Calculated properties

Formula  Space group  Theory  GaPO4–AlPO4 mixing energy (C2221 endmembers as reference) [meV atom⁻¹]
AlGaP2O8  C2, no. 5  vdW-DF  0.732